α-Al2O3 (0001) surface without adsorbates, etch step CH2F2(g) → CH2F (on 1 O) + F (on 1 Al) (CH2F2 breaking its C-F bond), periodic slab with a lateral area of 1.37 nm² / HSE06-D3(BJ)//r2SCAN+rVV10 (remark: not checked against measurements) / activation energy Ea with respect to the adsorbed reactant state 0.91 eV / saddle-point energy relative to the separated-reactant asymptote 0.06 eV / reverse activation barrier 2.07 eV
β-Si3N4(0001) with 6.0 OH/nm² and 6.0 NH/nm², reaction aniline → NHPh* + H* (by N-H scission, opening one of the surface's Si-N bonds), lateral cell area: 1.50 nm² / ωB97M-V//r2SCAN+rVV10 (remark: r2SCAN+rVV10 missed its lab check on barriers; the slab has a lower form) / reaction barrier from the adsorbed state 2.84 eV / ΔE‡ relative to the separated reactants 2.05 eV
bare TiN(100), reaction Ru(EtCp)(dmpd) → Ru(dmpd)* + EtCp* (Ru(EtCp)(dmpd) = (2,4-dimethylpentadienyl)(ethylcyclopentadienyl)ruthenium), 1.16 nm² cell / r2SCAN+rVV10 (remark: this method missed its lab check on barriers; a higher saddle may lie on the way; a lower path may exist; crowded by its periodic images) / reaction barrier from the adsorbed state 1.45 eV / ΔE‡ relative to the separated reactants 0.27 eV
otherwise clean 2×1-reconstructed Si(001) with one As atom at the closest like top site that shares no bond with the site, reaction H* + H* → H2(g) (recombinative desorption) at neighbouring atoms of two dimers in one row (Si-H and Si-H), 2.36 nm² slab cell / RPBE//r2SCAN+rVV10 (remark: r2SCAN+rVV10 missed its lab check on barriers; a bare dimer is flat rather than buckled in some state) / forward activation energy 2.08 eV / reverse activation barrier measured from the adsorbed final state 0.15 eV